Calculated properties

formula; symmetry; theory; V/N [A^3/atom]
Sc3PtMn2; P4/mmm, No. 123; MACE-MPA-0 (machine-learned potential); 18